Simulation summary

HSE06 gives Sc on Al's site next to interstitial N in wurtzite AlN (P63mc) (charge 0, spin 1/2, about Cs symmetry, nucleus: N with 1 N at 1.34 Å, 2 Al at 1.81 to 2.03 Å and 1 Sc at 2.08 Å, part of the defect and with the most spin, mean of 2 alike) a nitrogen-14 hyperfine interaction tensor eigenvalue closest to zero of -4.45 MHz, a ¹⁴N principal hyperfine coupling constant (middle by magnitude) of -5.79 MHz, an A(¹⁴N) principal value (largest in magnitude) of 61.0 MHz and a core-polarization correction to the ¹⁴N Fermi-contact hyperfine coupling of -21.6 MHz.

HSE06 gives a Pd dopant on a Si site in beta-Si3N4 (charge -2, spin 1, about Cs symmetry, nucleus: N with 3 Si at 1.73 to 1.77 Å, 3.11 Å from the atom with the most spin) a nitrogen-14 hyperfine interaction tensor eigenvalue closest to zero of 2.77 MHz, a ¹⁴N principal hyperfine coupling constant (middle by magnitude) of 2.80 MHz, an A(¹⁴N) principal value (largest in magnitude) of 4.55 MHz and a core-polarization correction to the ¹⁴N Fermi-contact hyperfine coupling of -0.41 MHz.

HSE06 predicts that P on Si's site next to P on Si's site in Si2N2O (Cmc21) (charge -1, spin 1/2, about C1 symmetry, nucleus: N with 2 Si at 1.71 to 1.74 Å and 1 P at 1.73 Å, 1.73 Å from the atom with the most spin) (remark: this charge is never the stable one) has a nitrogen-14 hyperfine interaction tensor eigenvalue closest to zero of -0.82 MHz, a ¹⁴N principal hyperfine coupling constant (middle by magnitude) of -1.81 MHz, an A(¹⁴N) principal value (largest in magnitude) of 8.21 MHz and a core-polarization correction to the ¹⁴N Fermi-contact hyperfine coupling of -2.70 MHz.